First-principles data

Calculations on Al_Ti× (site 2 of 5) in Ti₅Cu₃Al₂ [No. 156] (calculated in a cell of 40 atoms) with DFT (r2SCAN) yield a mean radial displacement of the defect's first coordination shell (positive outward) of -0.028 Å and a largest displacement of a host atom of 0.180 Å.
With DFT (PBEsol), we obtain for V_Ni× (site 3 of 5) in NbCrNi₁₄ [No. 123] (calculated in a cell of 32 atoms) a mean density of states in a window of roughly ±0.4 eV centred on E_F of 1.481 states/eV per atom, an electron spin polarization in an energy window around E_F of -14.06 %, a total magnetic moment per cell of 7.804 μB and a largest local magnetic moment (spin contribution) of 1.249 μB.
With PBEsol+SOC, we obtain for the (11-20) facet of CrAlF₆ [No. 148] (film thickness 5.0 Å) (remark: doubtful: it includes the strain energy of another functional's geometry) a surface formation energy of 0.91 J m⁻².
With DFT (r2SCAN), we obtain for VPd [No. 62] a unit-cell edge length a of 9.263 Å, a unit-cell edge length b of 4.367 Å, a c-axis length of 5.514 Å, a theoretical density of 9.372 g/cc, a mean nearest-neighbour distance of 2.612 Å and a shortest interatomic distance of 2.572 Å.
Calculations on 1T-VS₂ with r2SCAN+D3(BJ) yield a mean density of states in a window of roughly ±0.4 eV centred on E_F of 0.547 states/eV per atom, an electron spin polarization in an energy window around E_F of 68.36 % and a largest local magnetic moment (spin contribution) of 1.086 μB.
With SevenNet-0 (machine-learned potential), we obtain for Ca_Ga (site 2 of 2) in beta-Ga₂Se₃ (1 out of 20) a substitution energy of -1.44 eV.
With hybrid DFT (HSE06), we obtain for the (10-10) facet of RhAl₂ [No. 189] (film thickness 18.4 Å) a theoretical VBM–CBM gap of 0.00 eV.
Calculations on In₃GeO₆ [No. 36] with r2SCAN+SOC yield a mean density of states in a window of roughly ±0.4 eV centred on E_F of 0.107 states/eV per atom.
With N12, we obtain for Sn_In in Mg₅Zn₂In [No. 69] (1 out of 4) (remark: doubtful: it includes the strain energy of another functional's geometry) a substitution energy of -0.23 eV.
With r2SCAN+SOC, we obtain for the (1 0 0) facet of In₂GaPSb₂ [No. 119] (film thickness 6.6 Å) an ionisation energy of 4.76 eV.
With DD-r2SCANH, we obtain for Pb_Tl in Na₂AgTlCl₆ [No. 146] (1 out of 4) a theoretical widest band gap in the vicinity of the Fermi level of 2.196 eV and a largest local magnetic moment (spin contribution) of 0.122 μB.
Calculations on YSc₄AlN₆ [No. 12] with PET-OMat-S+D3(BJ) (machine-learned potential) yield a heat of formation of -1.86 eV per atom.